Simulation summary

| Crystal | Symmetry | Case | Theory | Remark | Result |
|---|---|---|---|---|---|
| tetragonal GaZn2AgO4 | I-42m | - | GGA-PBEsol | - | energy of formation -1.29 eV/atom |
| tetragonal Ge6Si3C | I-4m2 | point defect Sn_{C}, 1/5 substitution | GGA-PBEsol | - | substitution energy -3.07 eV |
| cubic SnTa | P2_13 | (001)-oriented surface, slab thickness = 8.1 Å | HSE03 | doubtful: it includes the strain energy of another functional's geometry | surface energy 1.47 J/m2 |
| wurtzite-derived Mg2SbN3 | - | (100)-oriented surface, slab thickness = 5.1 Å | r²SCAN | - | surface energy 1.43 J/m2 |
| tetragonal Sn8IrCa2 | P4/mmm | point defect Ca_{Sn}^{×} (site 3 of 3), supercell of 33 atoms | HSE | - | density of states within about 0.4 eV of the Fermi level 0.349 states/eV per atom |
| hexagonal Au2Pd3Sr | P6/mmm | point defect Au_{Pd}^{×}, supercell of 36 atoms | HSE | - | density of states within about 0.4 eV of the Fermi level 0.305 states/eV per atom |
| LaYAgZn | P4mm | (110) surface, 7.7 Å film | GGA-PBEsol | - | work function 3.29 eV |
| orthorhombic Sn2Se3 | Pnma | - | GGA-PBEsol | - | calculated band gap 0.27 eV |
| monoclinic HfIn2Cl2Br4 | C2/m | (001)-oriented surface, slab thickness = 11.9 Å | optB88-vdW | - | electron affinity 3.86 eV |
| monoclinic ordered Sc0.5In0.5N | C2/c | - | r²SCAN | - | lattice constant a 11.23 Å; lattice constant b 6.464 Å; lattice constant c 5.610 Å |
| tetragonal Al2GaV5 | I4/mmm | - | HSE | - | density of states within about 0.2 eV of the Fermi level 0.509 states/eV per atom |
| trigonal Fr3TeSe | P3 | - | SCAN0 | - | calculated widest gap near the Fermi level 2.758 eV; calculated gap between filled and empty levels 2.758 eV |